one In atom on free-standing monolayer 1H-TaS2 with one S vacancy in the upper face (at the transition state for passing through) was studied in rev-vdW-DF2, where its deformation energy of the sheet equals 4.97 eV.

A Br atom (in Br3Si; bonded to Si) of reacted SiBr4 (split into Br3Si (on Cu) and Br (on Cu)) on bare Cu(111) (coverage 1.14 per nm²) was studied in r2SCAN+rVV10 (remark: other products may be lower), where its bond length Br-Si equals 2.25 Å and its height above the adsorbate-free surface's top heavy atom equals 3.4 Å.

Within r2SCAN+rVV10, monoclinic (P21/c) HfO2 with Gd on 3.12% of the cation sites and Nb on 3.12% of the cation sites (stress-free, one quasi-random Hf30GdNbO64 cell) (remark: not checked against measurements) is found to have a Hill bulk modulus of 183 GPa and a Hill shear modulus of 102 GPa.

A C atom (in C7H11HfN; bonded to H, 2 C and Hf; one of 5 alike) of the adsorbed product of the step O-H* + O-Hf(C5H5)(NMe2)2* → (O)2Hf(C5H5)(NMe2)* + HNMe2 (earlier: HfCp(NMe2)3 binds at O-H and loses NMe2 as HNMe2) on hydroxylated m-ZrO2(-111) slab with 4.5 bridge-bonded OH per nm² of surface (adsorbed at a surface density of 0.75 × 10¹⁴ per cm²) was studied in r2SCAN ΔSCF on r2SCAN+rVV10 geometries (remark: its lab check passed, but had no case like this; the product may have lower forms), where its core-level C 1s binding energy (from the vacuum level of the adsorbate-free surface, calibrated to one measured line) equals 289.50 eV.

Mo2GaC MAX phase in P63/mmc was studied in r2SCAN + Boltzmann transport with electron-phonon scattering (remark: this method missed its lab check on Hall coefficients for a constant mean free path; so anisotropic that a polycrystal's value can lie far from the mean), where its ordinary weak-field Hall coefficient at 295 K (negative if electron-like) (field along a) equals 0.259 ×10⁻¹⁰ m³/C, its ordinary weak-field Hall coefficient at 295 K (negative if electron-like) (field along c) equals 1.61 ×10⁻¹⁰ m³/C, its ordinary weak-field Hall coefficient at 295 K (negative if electron-like) (averaged over directions) equals 0.709 ×10⁻¹⁰ m³/C and its phonon-limited Hall mobility at 295 K (from the means over directions) equals 2.2 cm²/(V s).

Ge migration by the vacancy mechanism in C in Fd-3m (path: the lowest for long-range travel, on C's site, paired with a vacancy of C, charge -2) was studied in DFT (r2SCAN) (remark: a rival form or path lies close; this method missed its lab check), where its migration barrier at a hydrostatic volume change of -1.5% equals 8.424 eV, its migration barrier at a hydrostatic volume change of +1.5% equals 7.966 eV, its migration barrier at -2% biaxial strain in the (001) plane in the most favourable orientation equals 7.969 eV, its migration barrier at +2% biaxial strain in the (001) plane in the most favourable orientation equals 7.281 eV, its migration barrier at -1% strain under uniaxial stress along [110] in the most favourable orientation equals 8.068 eV and its migration barrier at +1% strain under uniaxial stress along [110] in the most favourable orientation equals 8.153 eV.

the reaction SiClBrI2(g) → SiClI2(g) + Br(g) was studied in r2SCAN-D4//ωB97X-D3(BJ) (remark: not checked against measurements), where its bond dissociation energy at 0 K equals 3.57 eV.

Within DFT (LDA), the polar Pca2₁ phase of Hf0.5Zr0.5O2 with 6.25 cat.% Al and compensating vacancies on 1.56% of O sites ((001) film, +1% biaxial strain, one Hf15Zr15Al2O63 SQS) (remark: not checked against measurements) is found to have a calculated band gap (counting any defect levels) of 3.56 eV.

the gas-phase dissociative electron attachment e⁻ + ZnHI → ZnH⁻ + I was studied in CCSD(T)//ωB97X-D3(BJ) (remark: not checked against measurements), where its thermochemical threshold energy at 0 K equals 2.60 eV.

An O atom (neighbours Ga at 1.81 Å (which has 4 O), Zn at 1.95 Å (4 O), In at 2.28 Å (4 O); 3.19 Å from the defect) at an O vacancy (charge 0; the missing O was bonded to 1 In and 2 Ga; nearest metals Ga at 1.4 Å, In at 1.7 Å, Ga at 2.9 Å, Zn at 3.3 Å and Ga at 3.4 Å) in amorphous In-Ga-Zn oxide (In:Ga:Zn = 1:2:1) (1 eV broadening, energy scale calibrated to ZnO's measured peak) was studied in r2SCAN with a full core hole (remark: not checked against measurements; a learned potential made the glass), where its peak cross-section of the O K-edge absorption (1st of 2 peaks) equals 1.09 Mb and its peak cross-section of the O K-edge absorption (2nd of 2 peaks) equals 0.42 Mb.

The band of the C-C stretch of CH bonded to two C (mixed with the skeletal bend at CH bonded to two C; bend of CH bonded to two C; the 4th highest in wavenumber of 4 such; one mode per cell) at the reacting site after the step O-H* + SiPh(OMe)3 → O-SiPh(OMe)2* + MeOH on hydroxylated α-cristobalite SiO2(101) (single silanols, 4.9 OH/nm²) (1.6 nm² supercell) was studied in r2SCAN+rVV10 (remark: such values missed their lab check in r2SCAN+rVV10; the product may have lower forms), where its harmonic wavenumber equals 1050 cm-1 and its harmonic wavenumber with D in place of H equals 852 cm-1.

Within r2SCAN+rVV10 on rev-vdW-DF2 geometries, an ordered monolayer of the phosphonic acid C4H11O3P (R-PO(OH)2 → RPO3* + H2, R = butyl) on bare TiN(100) (3.74 molecules per nm², 1 per cell) (remark: not checked against measurements) is found to have a reaction energy per molecule (from the uncoated surface and the gas, negative if favourable) of -3.34 eV and a work function of the uncoated surface of 2.79 eV.

an isolated system of one neutral fluorine atom and one neutral barium atom (energy: CM frame, scattering: classical, potential: repulsive part, state: lowest found) was studied in scalar-relativistic PBE0 (remark: not checked against measurements), where its momentum-transfer cross section (at 100 eV) equals 3.21 Å², its momentum-transfer cross section (at 300 eV) equals 2.02 Å², its momentum-transfer cross section (at 1000 eV) equals 1.00 Å² and its momentum-transfer cross section (at 3000 eV) equals 0.465 Å².

F occupying the oxygen site in amorphous 5:1:6 In-Ga-Zn oxide (charge -1, as a fluoride ion, with two electrons trapped near it, with F bonded to Zn at 2.07 Å, Zn at 2.21 Å, In at 2.27 Å) was studied in DFT (r2SCAN) (remark: a learned potential made the glass; in a larger cell the conduction band may take its electrons), where its highest harmonic wavenumber of the defect's atoms, with the host held equals 361 cm-1 and its Bader charge of that F equals -0.82 e.

the reaction PtCl4(g) + e⁻ → PtCl3⁺(g) + Cl⁻(g) + e⁻ was studied in r2SCAN-D4//ωB97X-D3(BJ) (remark: not checked against measurements), where its thermochemical threshold energy at 0 K equals 8.33 eV.

Within r2SCAN on HSE06 geometries, an interstitial oxygen atom next to an interstitial hydrogen atom in 4H-silicon carbide (4H polytype, charge 0, spin 1/2, about C1 symmetry, nucleus: Si with 3 C at 1.83 to 1.89 Å and 1 O at 1.87 Å, with the most spin) (remark: this charge is never the stable one; the isotropic part lacks core polarization) is found to have an isotropic ²⁹Si hyperfine coupling a of -48.6 MHz and an axial ²⁹Si hyperfine coupling b (A∥ = a + 2b) of -25.2 MHz.

Within transition-state theory on r2SCAN+rVV10, the reaction Si-N + CH3OH → Si-OCH3 + H-N of one molecule with one Si-N bond in hydrogenated amorphous silicon nitride (SiN:H) with 20% H (modelled as Si44N62H26) (at one 1.79 Å bond picked for a low transition state, with the attacked Si bonded to 1 H and 3 N, and the leaving N to 1 H and 2 Si at angles of 119° and 126° to the bond) (remark: not checked against measurements; the glass is a bond-switching model; includes a lasting rearrangement of the glass; no tunnelling or back reaction) is found to have a log10 of the rate per bond in s⁻¹ (in equilibrium with the gas at 1 bar, 400 °C) of 2.7 and a log10 of the rate per bond in s⁻¹ (in equilibrium with the gas at 1 bar, 900 °C) of 3.2.

Within r2SCAN+rVV10//rev-vdW-DF2, the reaction Hf(MeCp)(NH2)* → Hf(MeCp)(NH)* + H* on Hf/N-terminated HfN(100) (remark: the same calculation in rev-vdW-DF2 missed its lab check; the program warned about an electronic state; the barrier may be too low, as DFT didn't follow the whole path) is found to have an activation barrier from the adsorbed reactant of 0.74 eV.

Within DFT (r2SCAN), an O atom (bonded to 1 In and 2 Ga; 3.46 Å from the defect) at an O vacancy (charge +2; the missing O was bonded to 2 In and 2 Zn; nearest metals In at 2.0 Å, Zn at 2.2 Å, Zn at 2.3 Å, Ga at 3.4 Å and Ga at 3.8 Å) in low-density amorphous InGaZnO4 (5.24 g/cm³) (remark: not checked against measurements; a learned potential made the glass; includes a lasting rearrangement of the glass; without the cell's charged background, about 0.2 eV higher per unit of positive charge; with the core hole its sign may differ) is found to have an initial-state O 1s binding-energy shift (relative to its element's mean in the defect-free film) of 0.03 eV and an initial-state O 1s binding-energy shift (relative to the same atom without the defect) of 0.01 eV.

an O vacancy with added H near the interface of amorphous HfO2 on amorphous InGaZn4O7 (1.8 Å into the amorphous InGaZn4O7 from interface 1) was studied in hybrid DFT (HSE06) (remark: one site in one model; a lower structure may be missing; the passivant doesn't stay bonded at the defect; binding against interstitial H probably comes from the glass's unlike sites, not an attraction; not checked against measurements), where its binding energy (positive if bound) relative to interstitial H 5.8 Å into the amorphous InGaZn4O7 (Fermi level at mid-gap of amorphous InGaZn4O7) equals 0.34 eV.

a free-standing (011) slab of polar orthorhombic (Pca21) HfO2 with 4 cation layers (P along c, 1 F⁻ adsorbed on the P+ surface and 1 F substituting for O on the P− surface per 37 Å²) was studied in r2SCAN+rVV10 (remark: not checked against measurements), where its mean bond length of F bound to 2 cations (at the polarization's negative face) equals 2.19 Å, its mean Bader charge of F bound to 2 cations (at the polarization's negative face) equals -0.78 e, its mean bond length of O bound to 2 cations (at the polarization's negative face) equals 2.00 Å, its mean Bader charge of O bound to 2 cations (at the polarization's negative face) equals -1.26 e, its mean bond length of O bound to 3 cations (at the polarization's negative face) equals 2.11 Å and its mean Bader charge of O bound to 3 cations (at the polarization's negative face) equals -1.30 e.

the gas-phase dissociation iPrCpH⁺ → C5H5⁺ (SMILES [C]1=CC=CC1) + iPr (parent molecule: 1-isopropylcyclopentadiene) was studied in ωB97M-V//ωB97X-D3(BJ) (remark: not checked against measurements; a ground state's spin is unsure), where its dissociation energy at 0 K equals 4.93 eV.

A Ga atom (bonded to 4 O at 1.84 to 1.91 Å) (the lower in coupling of 2 such) in amorphous In-Ga-Zn oxide (In:Ga:Zn = 1:3:6) (defect-free, quenched sample 3) was studied in DFT (r2SCAN) (remark: such values missed their lab check; a learned potential made the glass), where its quadrupole coupling C_Q of ⁷¹Ga equals -4.9 MHz and its field-gradient asymmetry η equals 0.25.

the clean Pt(111) surface after uptake of 5.0 H atoms/nm² (surface unit cell of 0.80 nm²) was studied in r2SCAN+rVV10 (remark: r2SCAN+rVV10's magnetism here may be an artefact; this method missed its lab check on level shifts), where its work function equals 5.63 eV and its change in work function from the unmodified surface equals -0.17 eV.